Formula  Symmetry  Method  Result
LaY₂C₆  C2/m  r2SCAN meta-GGA  single-crystal elastic constant C11 263 GPa; single-crystal elastic constant C12 41.4 GPa; single-crystal elastic constant C13 122 GPa; single-crystal elastic constant C22 165 GPa; single-crystal elastic constant C23 67.1 GPa; single-crystal elastic constant C33 143 GPa
Y₅Se₆  C2/m  r2SCAN+rVV10  single-crystal elastic constant C11 123 GPa; single-crystal elastic constant C12 32.2 GPa; single-crystal elastic constant C13 49.1 GPa; single-crystal elastic constant C22 124 GPa; single-crystal elastic constant C23 49.1 GPa; single-crystal elastic constant C33 107 GPa
Y₂MnSi₂  C2/m  r2SCAN meta-GGA  single-crystal elastic constant C46 1.4 GPa
Te2SO4F6  P212121  r2SCAN meta-GGA  single-crystal elastic constant C11 17.6 GPa; single-crystal elastic constant C12 7.1 GPa; single-crystal elastic constant C13 8.1 GPa; single-crystal elastic constant C22 26.8 GPa; single-crystal elastic constant C23 15.3 GPa; single-crystal elastic constant C33 24.0 GPa
Zr₃Ru₃Ge₂Si  P6̄2m  r2SCAN meta-GGA  single-crystal elastic constant C11 331 GPa; single-crystal elastic constant C12 126 GPa; single-crystal elastic constant C13 139 GPa; single-crystal elastic constant C33 290 GPa; single-crystal elastic constant C44 116 GPa
HfCu2Zn4  I4/mmm  r2SCAN meta-GGA  single-crystal elastic constant C11 203 GPa; single-crystal elastic constant C12 104 GPa; single-crystal elastic constant C13 72.4 GPa; single-crystal elastic constant C33 247 GPa; single-crystal elastic constant C44 41.5 GPa; single-crystal elastic constant C66 65.0 GPa
NiSbSe₄  P2/m  r2SCAN+rVV10  single-crystal elastic constant C46 -2.1 GPa
Ag₂V₃TeS₆  Pm  r2SCAN meta-GGA  single-crystal elastic constant C46 0.1 GPa